Calculated properties

Task: estimate the r2SCAN result for V7Pd (I4/mmm).
Answer: atomic volume 13 Å³/atom